Computed values

crystal & symmetry & case & functional & remark & result \\
\hline
(103)-oriented Zr₂Al surface & I4/mcm & - & r2SCAN & - & work function 3.68 eV \\
Zn₂TeS & P4̄m2 & - & r2SCAN+rVV10 & - & bulk modulus 64 GPa \\
Sc4In2O9 & P-3c1 & - & r2SCAN & - & volume 12.0 Å³/atom \\
(0001)-oriented Tl₃ErSe₃ surface & R3̄ & - & r2SCAN & 4f levels left out & ionization energy 4.15 eV \\
(130)-oriented CaLu₂O₄ surface & Cmcm & - & r2SCAN & - & surface energy 1.12 J/m2 \\
ErZnAsO & P4/nmm & - & HSE06 & 4f levels left out & calculated least direct gap 1.75 eV; calculated band gap with spin-orbit coupling 1.63 eV \\
WSe2 & P63/mmc & interstitial Co & r2SCAN+rVV10, against HSE06's band edges & relaxed again to a volume 9% larger than its try's & defect's donor level, below the conduction-band bottom 0.73 eV; defect's acceptor level, above the valence-band top 0.94 eV; defect's deepest level, from the nearer band edge 0.73 eV \\
RbLaW2O8 & C2/m & - & r2SCAN & - & calculated band gap 4.10 eV \\